1. clean Si(100)-p(2×2) surface with asymmetric dimers, Mo atom (in Cl2MoO; bonded to O and 2 Cl, and to Si of the surface) of reacted MoOCl4 (split into Cl2MoO (on Si) and 2 × Cl (on Si)), coverage 0.85 per nm²: r2SCAN ΔSCF on r2SCAN+rVV10 geometries (remark: not checked against measurements; other products may be lower; less sure for a transition metal in a compound) initial-state part of the Mo 3d5/2 shift (relative to Mo bonded to O and 4 Cl in gaseous MoOCl4) -3.03 eV